Calculated properties

r²SCAN+D3(BJ)-ATM run on GaPdY2 (110) surface (Fm-3m), film thickness 9.9 Å finished: surface energy = 1.16 J/m²